formula & space group & case & method & work function [eV] \\
\hline
In2La6N & - & (111) slab, thickness ≈ 12 Å, indices referred to the ordered cell, Ga substituted for the outermost In & PBEsol & 3.0 \\
Au4CuPd3(010) & C2/m & 4.0-Å-thick slab & r²SCAN & 5.3 \\